First-principles data

BaSrZr2O6 in #160 / r2SCAN / lowest ω_opt(Γ) (< 0 if imaginary): -136.6 cm⁻¹
Fe6AlGe in #187, FM state / PBEsol / lowest ω_opt(Γ) (< 0 if imaginary): 141.1 cm⁻¹
CoRu7 in #225 / SevenNet-0 (machine-learned potential) / lowest ω_opt(Γ) (< 0 if imaginary): -98.42 cm⁻¹
Cd5Ir6Al in #71 / PBEsol / lowest ω_opt(Γ) (< 0 if imaginary): 29.65 cm⁻¹